Simulation summary

AlCl3 on clean NiAl(110), undissociated, 1.08 molecules/nm² / vdW-DF2 / shortest bond from adsorbate Al to surface Ni: 2.40 Å